Within r2SCAN, Y$_{11}$Ni$_{60}$C$_6$ in Im-3m is found to have a V/N of 12.3 Å3/atom.